{"compound": "α-cristobalite SiO2(101) with 4.9 single silanols per nm²", "system": "band of the Si-O stretch of O bonded to Hf and Si (mixed with the Hf-O stretch of O bonded to Hf and Si; one mode per cell) at the reacting site before the step Hf-O-H* + SiCl4 → Hf-O-SiCl3* + HCl (earlier: HfCl4 binds at O-H and loses Cl as HCl, then H2O replaces the grafted group's Cl with OH, releasing HCl (three times)), 1.6 nm² cell", "method": "r²SCAN+rVV10", "mean length of the stretching bonds [Å]": 1.608, "Cartesian force constant between the bond's two atoms (along the bond) [eV/Å²]": 26.6, "share of the named motion in the band [%]": 50}
{"compound": "otherwise H-covered Si(110)", "system": "band of the Si-H stretch of SiH bonded to three Si (2 modes per cell) at the reacting site after the step SiH2Cl* → SiH* + HCl(g) (at two bonded surface atoms (Si-SiH2Cl and Si-H)), 1.3 nm² cell", "method": "r²SCAN+rVV10", "remark": "the product may have lower forms", "mean length of the stretching bonds [Å]": 1.493, "Cartesian force constant between the bond's two atoms (along the bond) [eV/Å²]": 15.9}